mTASK gives GaBiSe<sub>4</sub> (Cmmm, No. 65) a N(E) within ~0.2 eV of E<sub>F</sub> of 0.703 states/eV per atom.
r²SCAN predicts that Ir<sub>4</sub>NiSi<sub>2</sub> (R-3m, No. 166) (+4.5% biaxial strain in the (0001) plane, other dimensions held) has a N(E) within ~0.2 eV of E<sub>F</sub> of 0.632 states/eV per atom, an E<sub>strain</sub> of 97.59 meV/atom and a ⟨σ<sub>∥</sub>⟩ (tension positive) of 22.65 GPa.
r²SCAN predicts that SrAuGa<sub>3</sub> (I4mm, No. 107) (on the lattice of SrNiGa3) has a N(E) within ~0.2 eV of E<sub>F</sub> of 0.325 states/eV per atom, a Drude plasma energy ħω_p averaged over directions of 6.041 eV, an unscreened plasma energy in the basal plane of 6.323 eV, a free-carrier plasma energy in the c direction of 5.433 eV, a ρ<sub>0λ</sub> averaged over transport directions of 12.55 10⁻¹⁶ Ω m² and an in-plane ρλ product of 11.18 10⁻¹⁶ Ω m².
HSEsol predicts that PdNiAgSn (I-4m2, No. 119) has a N(E) within ~0.2 eV of E<sub>F</sub> of 0.340 states/eV per atom and an average Fermi velocity of 10.49 10⁵ m/s.
HSE predicts that CoMo<sub>3</sub> (Immm, No. 71) (+1% uniaxial strain along [001]) has a N(E) within ~0.2 eV of E<sub>F</sub> of 0.523 states/eV per atom, a spin polarization near the Fermi level of 0.86 % and a largest local magnetic moment (spin contribution) of 2.135 μ_B.
HSE predicts that Heusler ScCu2Ga (Fm-3m) has a N(E) within ~0.2 eV of E<sub>F</sub> of 0.251 states/eV per atom and an average Fermi velocity of 7.770 10⁵ m/s.
LDA predicts that Ti<sub>5</sub>V<sub>3</sub> (P4/mmm, No. 123) has a N(E) within ~0.2 eV of E<sub>F</sub> of 1.888 states/eV per atom.
WC predicts that MgMoIr<sub>2</sub> (P4/mmm, No. 123) has a N(E) within ~0.2 eV of E<sub>F</sub> of 0.580 states/eV per atom and an average Fermi velocity of 5.837 10⁵ m/s.
HSE gives TiMo (Cmm2, No. 35) a N(E) within ~0.2 eV of E<sub>F</sub> of 0.962 states/eV per atom.
MS0 predicts that Sc3NiIn2 (P4/mmm) has a N(E) within ~0.2 eV of E<sub>F</sub> of 0.518 states/eV per atom, a spin polarization near the Fermi level of 17.78 % and a largest local magnetic moment (spin contribution) of 0.329 μ_B.
r²SCAN-L gives Nb3Sn (Pm-3n) (on the lattice of Mo3Sn) a N(E) within ~0.2 eV of E<sub>F</sub> of 1.346 states/eV per atom.
LDA gives InAlPb<sub>2</sub> (P4/mmm, No. 123) a N(E) within ~0.2 eV of E<sub>F</sub> of 0.428 states/eV per atom and an average Fermi velocity of 10.76 10⁵ m/s.
HISS gives Pd<sub>5</sub>AgSe (P4/mmm, No. 123) (remark: doubtful) a N(E) within ~0.2 eV of E<sub>F</sub> of 0.314 states/eV per atom.
GGA-PBEsol gives Ni<sub>2</sub>CuZn<sub>5</sub> (I4/mmm, No. 139) a N(E) within ~0.2 eV of E<sub>F</sub> of 0.399 states/eV per atom.
GGA-PBEsol gives Fe<sub>5</sub>Ni (P4/mmm, No. 123) (-3% uniaxial strain along [001]) (remark: not the ground state) a N(E) within ~0.2 eV of E<sub>F</sub> of 1.060 states/eV per atom, a spin polarization near the Fermi level of 17.41 %, a largest local magnetic moment (spin contribution) of 2.363 μ_B, an E<sub>strain</sub> of 7.924 meV/atom and a uniaxial stress (+ tensile, − compressive) of -7.188 GPa.
GGA-PBEsol predicts that BaZn (Cmcm, No. 63) has a N(E) within ~0.2 eV of E<sub>F</sub> of 0.856 states/eV per atom, an average Fermi velocity of 3.069 10⁵ m/s, a Drude plasma energy ħω_p averaged over directions of 2.738 eV and a ρ<sub>0λ</sub> averaged over transport directions of 25.15 10⁻¹⁶ Ω m².
GGA-PBEsol predicts that Sc6Sn2O (P-3m1) has a N(E) within ~0.2 eV of E<sub>F</sub> of 1.152 states/eV per atom, a Hill shear modulus of 53.41 GPa, a modulus of elasticity (Hill average) of 133.3 GPa, a stiffness matrix element C11 of 158.1 GPa, a stiffness matrix element C12 of 54.41 GPa and a stiffness matrix element C13 of 51.33 GPa.
PBEsol+SOC gives Co<sub>2</sub>C (Pnnm, No. 58) a N(E) within ~0.2 eV of E<sub>F</sub> of 0.948 states/eV per atom.
BLYP gives Co<sub>4</sub>PtNi (P6/mmm, No. 191) (at 6 GPa) a N(E) within ~0.2 eV of E<sub>F</sub> of 1.144 states/eV per atom, a spin polarization near the Fermi level of -78.05 % and a largest local magnetic moment (spin contribution) of 1.718 μ_B.
WC predicts that V6PtCd (Pm-3) has a N(E) within ~0.2 eV of E<sub>F</sub> of 1.423 states/eV per atom.
HSE predicts that PdPtAuCu2 (Cm) (at 10 GPa) has a N(E) within ~0.2 eV of E<sub>F</sub> of 0.251 states/eV per atom.
LDA+SOC predicts that TaRuPt<sub>4</sub> (F-43m, No. 216) has a N(E) within ~0.2 eV of E<sub>F</sub> of 1.012 states/eV per atom, a largest local magnetic moment (spin contribution) of 0.145 μ_B and a maximum absolute local orbital moment of 0.008 μ_B.
GGA-PBEsol gives MgCoO<sub>2</sub> (P4/mmm, No. 123) (remark: not the ground state) a N(E) within ~0.2 eV of E<sub>F</sub> of 0.986 states/eV per atom, an average Fermi velocity of 1.668 10⁵ m/s, a spin polarization near the Fermi level of -67.92 %, a Hill shear modulus of 74.32 GPa, a modulus of elasticity (Hill average) of 193.8 GPa and a stiffness matrix element C11 of 236.2 GPa.
vdW-DF2 predicts that NbF<sub>4</sub> (I4/mmm, No. 139) (-2% uniaxial strain along [100]) has a N(E) within ~0.2 eV of E<sub>F</sub> of 0.644 states/eV per atom, an E<sub>strain</sub> of 5.445 meV/atom and a uniaxial stress (+ tensile, − compressive) of -5.574 GPa.